First-principles data

formula	symmetry	functional	result
Sr2Ca6Mn8O21	P1	r²SCAN+U	Mn 3d electron count per atom (filled states) 4.9; manganese 3d band centre (filled states only, Fermi level at zero) -4.37 eV; O 2p electron count per atom (filled states) 5.2; oxygen 2p band centre (filled states only, Fermi level at zero) -3.51 eV
Cu2K3P2Rb	Pm, #6	r²SCAN+rVV10	P 3p electron count per atom (filled states) 4.7; normalized first moment of the occupied P 3p projected density of states about the VBM -1.69 eV
cubic B7BrCr3O13	-	r²SCAN+U	Br 4p electron count per atom (filled states) 5.6; normalized first moment of the occupied Br 4p projected density of states about the VBM -2.98 eV
Ac2O6PtZn	P2_1/c, #14	DFT (r2SCAN)	Zn 3d electron count per atom (filled states) 9.9; normalized first moment of the occupied Zn 3d projected density of states about the VBM -5.24 eV; Pt 5d electron count per atom (filled states) 7.6; normalized first moment of the occupied Pt 5d projected density of states about the VBM -3.53 eV; Ac 6d electron count per atom (filled states) 1.1; normalized first moment of the occupied Ac 6d projected density of states about the VBM -3.31 eV
La8PdAg2	C2/m	DFT (r2SCAN)	La 5d electron count per atom (filled states) 2.3; lanthanum 5d band centre (filled states only, Fermi level at zero) -1.19 eV; La 4f electron count per atom (filled states) 0.1; lanthanum 4f band centre (filled states only, Fermi level at zero) -1.04 eV; Pd 4d electron count per atom (filled states) 9.2; palladium 4d band centre (filled states only, Fermi level at zero) -3.35 eV
La4Ni2Au	Cc	DFT (r2SCAN)	La 5d electron count per atom (filled states) 2.3; lanthanum 5d band centre (filled states only, Fermi level at zero) -1.71 eV; La 4f electron count per atom (filled states) 0.2; lanthanum 4f band centre (filled states only, Fermi level at zero) -1.52 eV; Ni 3d electron count per atom (filled states) 8.8; nickel 3d band centre (filled states only, Fermi level at zero) -2.03 eV
B3Ba4Cu4La4O18	Pmm2, #25	r²SCAN+U	Ba 5p electron count per atom (filled states) 5.9; barium 5p band centre (filled states only, Fermi level at zero) -12.88 eV; La 5d electron count per atom (filled states) 1.2; lanthanum 5d band centre (filled states only, Fermi level at zero) -4.61 eV; La 4f electron count per atom (filled states) 0.2; lanthanum 4f band centre (filled states only, Fermi level at zero) -3.55 eV
LaY2Sn	P4/mmm	DFT (r2SCAN)	La 5d electron count per atom (filled states) 2.5; lanthanum 5d band centre (filled states only, Fermi level at zero) -1.47 eV; La 4f electron count per atom (filled states) 0.1; lanthanum 4f band centre (filled states only, Fermi level at zero) -0.94 eV; Y 4d electron count per atom (filled states) 2.0; yttrium 4d band centre (filled states only, Fermi level at zero) -1.37 eV
C10H22N4O10	C2, #5	r²SCAN+rVV10	C 2p electron count per atom (filled states) 2.4; normalized first moment of the occupied C 2p projected density of states about the VBM -4.88 eV; H 1s electron count per atom (filled states) 0.5; normalized first moment of the occupied H 1s projected density of states about the VBM -7.03 eV; O 2p electron count per atom (filled states) 4.8; normalized first moment of the occupied O 2p projected density of states about the VBM -2.96 eV
B2Ru5SbZr2	P4/mbm, #127	DFT (r2SCAN)	Sb 5s electron count per atom (filled states) 1.4; antimony 5s band centre (filled states only, Fermi level at zero) -11.04 eV; Sb 5p electron count per atom (filled states) 3.2; antimony 5p band centre (filled states only, Fermi level at zero) -4.83 eV
Ta3S8Br6	P-1	r²SCAN+rVV10	Ta 5d electron count per atom (filled states) 3.7; S 3p electron count per atom (filled states) 4.2; Br 4p electron count per atom (filled states) 5.3; normalized first moment of the occupied Br 4p projected density of states about the VBM -2.36 eV
Ca3MgPd4	P4/mmm	DFT (r2SCAN)	Pd 4d electron count per atom (filled states) 9.7; palladium 4d band centre (filled states only, Fermi level at zero) -2.80 eV
Ba2BiInPd6	C2/m, #12	DFT (r2SCAN)	In 5p electron count per atom (filled states) 2.2; indium 5p band centre (filled states only, Fermi level at zero) -2.48 eV; Bi 6s electron count per atom (filled states) 1.7; bismuth 6s band centre (filled states only, Fermi level at zero) -11.55 eV; Bi 6p electron count per atom (filled states) 3.7; bismuth 6p band centre (filled states only, Fermi level at zero) -3.08 eV
C4H3O2N2I	P21	r²SCAN+rVV10	C 2p electron count per atom (filled states) 2.1; normalized first moment of the occupied C 2p projected density of states about the VBM -5.87 eV; H 1s electron count per atom (filled states) 0.5; normalized first moment of the occupied H 1s projected density of states about the VBM -7.41 eV; O 2p electron count per atom (filled states) 4.7; normalized first moment of the occupied O 2p projected density of states about the VBM -3.43 eV
BiCsLi6O6	R-3m, #166	DFT (r2SCAN)	Cs 5p electron count per atom (filled states) 5.9; normalized first moment of the occupied Cs 5p projected density of states about the VBM -7.03 eV; Bi 6s electron count per atom (filled states) 1.0; normalized first moment of the occupied Bi 6s projected density of states about the VBM -8.21 eV; Bi 6p electron count per atom (filled states) 1.2; normalized first moment of the occupied Bi 6p projected density of states about the VBM -3.28 eV
Cl4In3K	P2/c, #13	r²SCAN+rVV10	K 3p electron count per atom (filled states) 6.0; normalized first moment of the occupied K 3p projected density of states about the VBM -13.25 eV; In 5s electron count per atom (filled states) 1.8; normalized first moment of the occupied In 5s projected density of states about the VBM -2.69 eV; In 5p electron count per atom (filled states) 0.9; Cl 3p electron count per atom (filled states) 5.5